DFT results

MgCN2 in R-3m, No. 166 was studied in GGA-PBEsol, where its average volume per atom equals 10.9 Å^3/atom.
Within vdW-DF-cx, HfPb2GeO8 in Cmm2 (on the lattice of HfSn2GeO8) is found to have a calculated energy band gap of 1.00 eV.
LaAgCdSb2 (lanthanum silver cadmium antimonide) in P3m1, No. 156 (P = 4 GPa) was studied in DD-RSH-CAM, where its calculated smallest valence-to-conduction band gap at the same k-point equals 0.939 eV.
Cs2NaCdF6 (cesium sodium cadmium fluoride) in Fm-3m, No. 225 was studied in r²SCAN (remark: doubtful: the average over energy may be far from the value at the Fermi level itself, and can even change the other way), where its N(E) within ~0.2 eV of EF equals 0.865 states/eV per atom.